Computed values

Q: What does r2SCAN + spin-orbit coupling give for mobile holes (h⁺) in Ba2NCl (R-3m) (remark: The undoped crystal's own electrons and holes change the coefficient by 10 μV/K or more up to 10¹⁸ per cm³ at 900 K, and the second set's often at heavier doping and lower temperature too. Those values hang on the gap, and on giving electrons and holes the same relaxation time. r2SCAN usually makes a gap too narrow. HSE06 gives these bands a gap of 1.88 eV)?
A: The Seebeck coefficient at 900 K and a carrier concentration of 1e+18 cm⁻³ is 267 μV/K, the Seebeck coefficient at 900 K and a carrier concentration of 1e+19 cm⁻³ is 616 μV/K, the Seebeck coefficient at 900 K and a carrier concentration of 1e+20 cm⁻³ is 428 μV/K and the Seebeck coefficient at 900 K and a carrier concentration of 1e+21 cm⁻³ is 232 μV/K.

Task: estimate the HSE06 result for Tl2MnF5·H2O (Cmcm).
Answer: electronic part of the relative permittivity (εel) 2.95, refraction index 1.72, Δn 0.056, electronic zero-frequency reflectivity R(0) 0.070 and electronic polarisability 14.2 Å³ per formula unit